r2SCAN meta-GGA gives triclinic ordered Mg0.5Cd0.5GeP1.5As0.5 (P1) (+3% uniaxial strain along [010]) a calculated min. direct gap of 1.402 eV.
r2SCAN meta-GGA gives α-VIr (Cmmm) a D(E) averaged from about 0.2 eV below to about 0.2 eV above EF of 0.504 states/eV per atom and an average electron speed at the Fermi level of 3.122 10⁵ m/s.
DFT (PBEsol) predicts that Pd2CuAl4 (P4/mmm) has a single-crystal elastic constant C33 of 175.2 GPa, a single-crystal elastic constant C44 of 70.98 GPa, a Poisson's ratio (Hill) of 0.342, a polycrystalline longitudinal sound velocity of 5.754 km/s, a shear sound speed (polycrystalline) of 2.818 km/s and a Debye temperature from elastic wave velocities of 382.1 K.
DFT (PBEsol) predicts that B19 TiPd (Pmma) (remark: without LO-TO splitting) has a highest-frequency Γ mode without LO–TO splitting of 248 cm-1.
DFT (PBEsol) gives tetragonal Cu2HgO4 (I41/amd) an electron band mass of 1.58 mₑ.
DFT (PBEsol) predicts that Fr6H2BrCl3 (Cm) (+1.5% biaxial strain in the (100) plane) (remark: without LO-TO splitting) has a highest-frequency Γ mode without LO–TO splitting of 527 cm-1.
DFT-LDA gives Na2AgTlBr3Cl3 (P1) a ΔHf of -1.18 eV/atom.
DFT-LDA gives AgInGeSe4 (I-4) a lowest optical phonon frequency at Γ (imaginary shown as negative) of 52.04 cm-1.
r2SCAN-L gives tetragonal MgAs2 (I4122) a mean atomic volume of 24.0 Å^3/atom.
MGGAC predicts that L12 TiPt3 (+2% uniaxial strain along [111], other dimensions held) has a D(E) averaged from about 0.2 eV below to about 0.2 eV above EF of 0.340 states/eV per atom and an average electron speed at the Fermi level of 2.785 10⁵ m/s.
GW (G0W0@PBE) gives orthorhombic Sr3GeO4 (Amm2) a calculated band-gap energy of 3.22 eV.
AM05 gives HgSnAsSb (I212121) (on the lattice of CdSnAsSb) a D(E) averaged from about 0.2 eV below to about 0.2 eV above EF of 0.084 states/eV per atom.